First-principles data

Calculations on hexagonal TlInBi (P-6m2, #187) with r²SCAN+rVV10 yield an unscreened Drude plasma energy of 6.72 eV, a minimum principal-axis bare plasma energy ħω_p,min of 6.53 eV, a first (lowest) plasmon energy of 11.09 eV, a plasmonic figure of merit −ε′/ε″ at 633 nm of 0.54, a percentage of solar radiation absorbed by an opaque slab of 25 % and a visible transmittance T_vis at a film thickness of 10 nm of 17 %.
With r²SCAN, we obtain for LiGdSi2 (Pnma) a net spin moment of 1.82 μB per atom.
With r²SCAN, we obtain for ZrNi15Sn4 (P4/mmm) a K_0 of 187 GPa.
With r²SCAN, we obtain for monoclinic Mg3Au3Ga2 (C2/m, #12) an unscreened Drude plasma energy of 7.30 eV, a minimum principal-axis bare plasma energy ħω_p,min of 7.06 eV, a first (lowest) plasmon energy of 10.58 eV, a plasmonic figure of merit −ε′/ε″ at 633 nm of 1.4, a percentage of solar radiation absorbed by an opaque slab of 17 % and a visible transmittance T_vis at a film thickness of 10 nm of 19 %.
Calculations on triclinic K4MnO4 (P-1, #2) with r²SCAN+U yield an average manganese spin moment with its induced spin polarisation included of 3 μB.
Calculations on hexagonal La5ZnPb3 (P63/mcm, #193) with r²SCAN yield an electronic density of states N(E_F) with SO coupling of 0.80 per eV per atom.
With r²SCAN+rVV10, we obtain for monoclinic CsB5O6(OH)4·2H2O (C2/c, #15) a C46 of -2.1 GPa.
With r²SCAN, we obtain for La4RuIn2 (P21/m) an average QTAIM charge of La of 1.04 e, an average QTAIM charge of Ru of -1.63 e and an average QTAIM charge of In of -1.26 e.
Calculations on monoclinic CeSbBr6 (C2/m, #12) with HSE06 yield a calculated lowest direct bandgap of 3.22 eV.
With r²SCAN, we obtain for hexagonal La3RuIn (P63/mmc, #194) a per-atom electron population of the occupied La(5d) states of 2.1, a band center ε_5d − E_F of occupied La states of -1.64 eV, a per-atom electron population of the occupied La(4f) states of 0.2, a band center ε_4f − E_F of occupied La states of -1.37 eV, a per-atom electron population of the occupied Ru(4d) states of 7.3 and a band center ε_4d − E_F of occupied Ru states of -2.20 eV.
With r²SCAN+U, we obtain for orthorhombic K2NaFeO3 (Cmme, #67) a maximum integrated spin magnetization within an atomic sphere of 3.66 μB.
With r²SCAN, we obtain for tetragonal Sr2BiAlO6 (I4/m, #87) a hull distance of 23 meV/atom, a cohesive energy E_c of 5.13 eV per atom, a density of 6.73 g/cm³ and a heat of formation with spin-orbit effects included of -2.436 eV per atom.
Calculations on La3In2Ge (P-3m1) with r²SCAN yield an unscreened Drude plasma energy of 2.97 eV, a minimum principal-axis bare plasma energy ħω_p,min of 2.88 eV, a first (lowest) plasmon energy of 12.00 eV, a plasmonic figure of merit −ε′/ε″ at 633 nm of 0.25, a percentage of solar radiation absorbed by an opaque slab of 40 % and a visible transmittance T_vis at a film thickness of 10 nm of 23 %.
With r²SCAN, we obtain for tetragonal Ba2Mg4Zn3Al (P-4m2, #115) a per-atom electron population of the occupied Ba(5p) states of 6.0, a band center ε_5p − E_F of occupied Ba states of -13.77 eV, a per-atom electron population of the occupied Zn(3d) states of 10, a band center ε_3d − E_F of occupied Zn states of -7.26 eV, a per-atom electron population of the occupied Al(3p) states of 3.5 and a band center ε_3p − E_F of occupied Al states of -1.52 eV.
Calculations on Hf3P (P42/n) with r²SCAN yield a per-atom electron population of the occupied Hf(5d) states of 3.1, a band center ε_5d − E_F of occupied Hf states of -1.95 eV, a per-atom electron population of the occupied P(3p) states of 3.7 and a band center ε_3p − E_F of occupied P states of -4.55 eV.
Calculations on orthorhombic Mg(N3)2·6H2O (Fmmm, #69) with r²SCAN+rVV10 yield a b-axis hole mass m_h,b of 4.0 m₀ and a hole mass along the a-axis of 4.5 m₀.
With r²SCAN+U+rVV10, we obtain for CoSiC4O4F3 (Cmce) a calculated E_g of 4.28 eV.
With r²SCAN+rVV10, we obtain for monoclinic C32H32N2O3 (C2, #5) a hull distance of 144 meV/atom, a cohesive energy E_c of 5.05 eV per atom and a density of 1.36 g/cm³.
Calculations on Hf4CoAuP2 (Pm) with r²SCAN yield a ρλ figure of merit along the worst transport axis of 90.2 ×10⁻¹⁶ Ω m².
Calculations on C14H10BrN3O3S (P-1) with r²SCAN+rVV10 yield a C–S nearest-neighbor distance of 1.67 Å and a C–Br nearest-neighbor distance of 1.90 Å.
Calculations on K6Co2O7 (P21/c) with HSE06 yield a largest unsigned sphere-projected magnetic moment among cobalt sites of 3.01 μB and a largest unsigned sphere-projected magnetic moment among oxygen sites of 0.43 μB.
Calculations on Pd12Ag6Se (R-3) with r²SCAN yield a ρλ figure of merit along the worst transport axis of 24.1 ×10⁻¹⁶ Ω m².
Calculations on tetragonal Hf2ZrMn (P4/mmm, #123) with r²SCAN yield an optical absorption per unit volume of a small spherical particle in water between 400 and 700 nm of 18 μm²/μm³ and an optical absorption per unit volume of a small spherical particle in water between 700 and 1350 nm of 4.6 μm²/μm³.
With r²SCAN+U, we obtain for 6H-Ba3FeRu2O9 a net spin moment of 0.00 μB per atom.